According to HSE06+D3(BJ), Pd₃Nb₂S₈ (P3̄m1, trigonal) has a calculated direct band gap of 2.272 eV. According to HISS, ZnBi₂O₄ (C2/m, monoclinic) has a calculated band gap of 3.3 eV.